Computed values

* a single Hf adatom at a B step (with a triangular microfacet) of Al(111): RPBE (remark: the same calculation in r2SCAN+rVV10 missed its lab check on metal adatoms; the adatom is metastable, as it's lower once it enters or rearranges the surface) step-foot adsorption energy, E_ads = E(slab+atom) − E(slab) − E(atom) -4.776 eV